r²SCAN predicts that BaNi$_{2}$Al$_{2}$ (space group P4/nmm) has a D$_{calc}$ of 5.04 g/cm^3.

r2SCAN+U predicts that CuCoMnO4 (space group P4122) has a D$_{calc}$ of 5.88 g/cm^3.

r²SCAN gives La$_{2}$Rh$_{4}$SbAs$_{3}$ (space group P$\bar{4}$m2) a D$_{calc}$ of 8.86 g/cm^3.

r²SCAN predicts that PdCuGa$_{6}$ (space group C2/m) has a D$_{calc}$ of 7.25 g/cm^3.

r2SCAN+U gives Sr$_{4}$Mn$_{3}$Ge$_{3}$O$_{15}$ (space group P6$_{3}$/m) a D$_{calc}$ of 4.82 g/cm^3.

r²SCAN predicts that Ag$_{5}$SiO$_{4}$ (space group Pnnm) has a D$_{calc}$ of 7.40 g/cm^3.

r²SCAN predicts that AuCu3-type PuPd$_{3}$ has a D$_{calc}$ of 13.2 g/cm^3.

r²SCAN gives MgCoIn$_{4}$ (space group I4/mcm) a D$_{calc}$ of 7.05 g/cm^3.

In experiments on La2TiO5 (Pnma), the density is 5500 kg/m³. r²SCAN gives orthorhombic La$_{2}$TiO$_{5}$ a D$_{calc}$ of 5.44 g/cm^3.

r2SCAN+rVV10 gives Ba$_{2}$PdAg$_{3}$Bi$_{4}$ (space group P$\bar{4}$m2) a D$_{calc}$ of 9.09 g/cm^3.

r²SCAN predicts that Ba$_{2}$MgAg$_{4}$In$_{3}$ (space group P$\bar{4}$m2) has a D$_{calc}$ of 6.63 g/cm^3.

r²SCAN predicts that Ba$_{2}$Cu$_{3}$GaSn$_{4}$ (space group P$\bar{4}$m2) has a D$_{calc}$ of 6.96 g/cm^3.

r²SCAN predicts that Mg2Zn3Ga4 (space group Fmmm) has a D$_{calc}$ of 5.66 g/cm^3.

r2SCAN+rVV10 gives Rb$_{3}$Ca$_{2}$NpSe$_{6}$ (space group C2/m) a D$_{calc}$ of 4.72 g/cm^3.

r²SCAN predicts that ScRh5In4 (space group P4/mmm) (remark: elastically unstable) has a D$_{calc}$ of 10.3 g/cm^3.

r²SCAN gives Ba$_{5}$Sr$_{6}$Ca (space group Immm) a D$_{calc}$ of 2.91 g/cm^3.

r²SCAN gives ThCr2Si2-type BaPd$_{2}$As$_{2}$ a D$_{calc}$ of 7.80 g/cm^3.

r2SCAN+rVV10 predicts that HfTeS (space group C2/m) has a D$_{calc}$ of 6.69 g/cm^3.

r²SCAN predicts that La$_{6}$AgIn$_{5}$ (space group Cmmm) (remark: elastically unstable) has a D$_{calc}$ of 6.83 g/cm^3.

r²SCAN gives CoRhTe$_{6}$ (space group R$\bar{3}$) a D$_{calc}$ of 7.96 g/cm^3.

r²SCAN predicts that La3PtAg2 (space group Cmmm) has a D$_{calc}$ of 8.65 g/cm^3.

r2SCAN+U gives MnGe2F6 (space group C2/c) a D$_{calc}$ of 3.87 g/cm^3.

r²SCAN predicts that Cu$_{2}$AuAsS$_{4}$ (space group I$\bar{4}$2m) has a D$_{calc}$ of 5.67 g/cm^3.

r²SCAN predicts that Sc2FeGa3 (space group P63/mmc) has a D$_{calc}$ of 5.96 g/cm^3.